{"compound": "rubidium hexabromoantimonate(IV) (Rb2SbBr6)", "space_group": "Fm-3m, cubic", "system": "r2SCAN-optimized geometry", "method": "HSE06 hybrid DFT", "remark": "without dispersion, so weakly bound layers or chains may lie too far apart", "ballistic conductance per area (across the (001) plane) [×10¹⁵ S/m²]": 0.102, "ballistic conductance per area (across the (110) plane) [×10¹⁵ S/m²]": 0.117, "ballistic conductance per area (across the (111) plane) [×10¹⁵ S/m²]": 0.123}
{"compound": "B2CLaRh2", "space_group": "I4/mmm, tetragonal", "system": "r2SCAN-optimized geometry", "method": "r2SCAN meta-GGA", "ballistic conductance per area (across the (001) plane) [×10¹⁵ S/m²]": 0.428, "ballistic conductance per area (across the (100) plane) [×10¹⁵ S/m²]": 0.575, "ballistic conductance per area (across the (110) plane) [×10¹⁵ S/m²]": 0.556, "ballistic conductance per area (across the (101) plane) [×10¹⁵ S/m²]": 0.553, "ballistic conductance per area (across the (111) plane) [×10¹⁵ S/m²]": 0.549}
{"compound": "TaB", "space_group": "Cmcm", "system": "r2SCAN structure, axes c < a < b", "method": "DFT (PBEsol)", "ballistic conductance per area (across the (111) plane) [×10¹⁵ S/m²]": 0.504}
{"compound": "GaNiZr", "space_group": "P-62m, hexagonal", "system": "r2SCAN-optimized geometry", "method": "LAK", "ballistic conductance per area (across the (0001) plane) [×10¹⁵ S/m²]": 0.573, "ballistic conductance per area (across the (10-10) plane) [×10¹⁵ S/m²]": 0.0719, "ballistic conductance per area (across the (11-20) plane) [×10¹⁵ S/m²]": 0.0728, "ballistic conductance per area (across the (10-11) plane) [×10¹⁵ S/m²]": 0.495}